Calculated properties

Compound; Space group; Method; Energy of formation [eV per atom]
α-sodium tetrathioantimonate; -; DFT (PBEsol); -0.78
kesterite Cu2ZnGeS4; I-4; OFR2; -0.50